{"formula": "In3Mg4Pt2", "sg": "#12", "xc": "DFT (r2SCAN)", "remark": "metallic, and in good metals electrons carry most of the heat", "bulk over shear modulus": 2.10, "longitudinal sound speed [km/s]": 3.90, "transverse sound speed [km/s]": 2.10, "mean sound speed [km/s]": 2.35, "Debye temperature [K]": 257, "minimum lattice thermal conductivity [W/(m K)]": 0.61}
{"formula": "PdRh2Ta", "sg": "#123", "xc": "DFT (r2SCAN)", "remark": "metallic, and in good metals electrons carry most of the heat", "bulk over shear modulus": 2.07, "longitudinal sound speed [km/s]": 5.60, "transverse sound speed [km/s]": 3.03, "mean sound speed [km/s]": 3.38, "Debye temperature [K]": 412, "minimum lattice thermal conductivity [W/(m K)]": 1.1}
{"formula": "Ga4Ni2RuSr", "sg": "#166", "xc": "DFT (r2SCAN)", "remark": "metallic, and in good metals electrons carry most of the heat", "bulk over shear modulus": 1.68, "longitudinal sound speed [km/s]": 4.72, "transverse sound speed [km/s]": 2.72, "mean sound speed [km/s]": 3.02, "Debye temperature [K]": 349, "minimum lattice thermal conductivity [W/(m K)]": 0.85}
{"formula": "Ba4O6Pd", "sg": "#167", "xc": "DFT (r2SCAN)", "bulk over shear modulus": 2.14, "longitudinal sound speed [km/s]": 4.59, "transverse sound speed [km/s]": 2.46, "mean sound speed [km/s]": 2.75, "Debye temperature [K]": 316, "minimum lattice thermal conductivity [W/(m K)]": 0.79}
{"formula": "Fe4InTa", "sg": "#216", "xc": "DFT (r2SCAN)", "remark": "metallic, and in good metals electrons carry most of the heat", "bulk over shear modulus": 1.82, "longitudinal sound speed [km/s]": 5.29, "transverse sound speed [km/s]": 2.98, "mean sound speed [km/s]": 3.31, "Debye temperature [K]": 411, "minimum lattice thermal conductivity [W/(m K)]": 1.1}
{"formula": "Ca2NbO6Y", "sg": "#12", "xc": "DFT (r2SCAN)", "bulk over shear modulus": 2.04, "longitudinal sound speed [km/s]": 7.54, "transverse sound speed [km/s]": 4.11, "mean sound speed [km/s]": 4.58, "Debye temperature [K]": 576, "minimum lattice thermal conductivity [W/(m K)]": 1.6}
{"formula": "Ru2Tm5", "sg": "#15", "xc": "DFT (r2SCAN)", "remark": "metallic, and in good metals electrons carry most of the heat", "bulk over shear modulus": 2.32, "longitudinal sound speed [km/s]": 3.28, "transverse sound speed [km/s]": 1.72, "mean sound speed [km/s]": 1.92, "Debye temperature [K]": 197, "minimum lattice thermal conductivity [W/(m K)]": 0.45}
{"formula": "Ba2O5Ru", "sg": "#123", "xc": "DFT (r2SCAN)", "bulk over shear modulus": 2.14, "longitudinal sound speed [km/s]": 4.66, "transverse sound speed [km/s]": 2.50, "mean sound speed [km/s]": 2.79, "Debye temperature [K]": 325, "minimum lattice thermal conductivity [W/(m K)]": 0.82}